Simulation summary

a-TiSi₂O₆
functional: r2SCAN on r2SCAN+rVV10 cells
remark: a learned potential made the glass
computed tail-to-tail band gap: 3.78 eV

amorphous In-Ga-Zn-O (In:Ga:Zn = 3:1:1)
functional: TASK
remark: a learned potential made the glass; this method's gaps are too narrow, to judge by measurements; larger cells give narrower gaps
computed band gap counting localised tail states as part of the bands: 2.07 eV

amorphous InGaZnO4 of low density (5.53 g/cm³)
functional: DD-RSH-CAM (Thomas-Fermi range)
remark: a learned potential made the glass; this method's gaps are too wide, to judge by measurements; larger cells give narrower gaps
computed band gap counting localised tail states as part of the bands: 4.46 eV

amorphous In-Ga oxide (In:Ga = 3:1)
functional: DD-RSH-CAM (Thomas-Fermi range)
remark: a learned potential made the glass; this method's gaps are too wide, to judge by measurements; larger cells give narrower gaps
computed band gap counting localised tail states as part of the bands: 3.71 eV

porous organosilicate glass (SiCOH) with two methyl groups to three Si
functional: HSE06 on r2SCAN+rVV10 cells
remark: the glass is a bond-switching model
computed tail-to-tail band gap: 7.02 eV

amorphous In-Ga-Zn-O (In:Ga:Zn = 1:2:1)
functional: HISS
remark: a learned potential made the glass; larger cells give narrower gaps
computed band gap counting localised tail states as part of the bands: 3.67 eV

amorphous ternary In-Ga-O oxide, In:Ga = 1:5 by atom count
functional: HISS
remark: a learned potential made the glass; larger cells give narrower gaps
computed band gap counting localised tail states as part of the bands: 4.13 eV

amorphous In-Hf-Zn-O (In:Hf:Zn = 3:1:2)
functional: HSE06
remark: a learned potential made the glass; not checked against measurements; this method's gaps are too narrow, to judge by measurements on In-Ga-Zn oxides; larger cells give narrower gaps
computed band gap counting localised tail states as part of the bands: 2.50 eV

a-Zr₂Al₂O₇
functional: DD-PBE0 on r2SCAN+rVV10 cells
remark: a learned potential made the glass
computed tail-to-tail band gap: 6.26 eV

a-Al₂SiO₅
functional: DD-PBE0 on r2SCAN+rVV10 cells
remark: a learned potential made the glass
computed tail-to-tail band gap: 7.94 eV

borosilicate glass with four B to 15 Si
functional: HSE06 on r2SCAN+rVV10 cells
remark: the glass is a bond-switching model
computed tail-to-tail band gap: 7.48 eV

densified amorphous SiO2
functional: HSE06 on r2SCAN+rVV10 cells
remark: the glass is a bond-switching model
computed tail-to-tail band gap: 7.54 eV

amorphous MgSiO3
functional: HSE06 on r2SCAN+rVV10 cells
remark: a learned potential made the glass
computed tail-to-tail band gap: 5.57 eV

amorphous In-Ga-Zn-O (In:Ga:Zn = 2:2:1)
functional: DD-PBE0
remark: a learned potential made the glass; larger cells give narrower gaps
computed band gap counting localised tail states as part of the bands: 3.48 eV

amorphous In-Sn-Zn-O (In:Sn:Zn = 4:1:1)
functional: DD-PBE0
remark: a learned potential made the glass; not checked against measurements; larger cells give narrower gaps
computed band gap counting localised tail states as part of the bands: 2.63 eV

amorphous ternary In-Zn-O oxide, In:Zn = 1:5 by atom count
functional: DD-RSH-CAM (Thomas-Fermi range)
remark: a learned potential made the glass; this method's gaps are too wide, to judge by measurements; larger cells give narrower gaps
computed band gap counting localised tail states as part of the bands: 3.61 eV